Simulation summary

With r2SCAN, we obtain for Hg3S2Se in P-4m2 (P-4m2 order with 44% unlike pairs) an energy difference ΔE with respect to the P-4m2 arrangement having 22% dissimilar-atom pairs of 0.709 meV atom⁻¹.